Simulation summary

Within r²SCAN, an interstitial Au atom in zinc-blende GaAs is found to have a distance from the Au atom to its nearest neighbour, Ga (charge +1) of 2.51 Å and a distance from the Au atom to its nearest neighbour, As (charge -1) of 2.39 Å.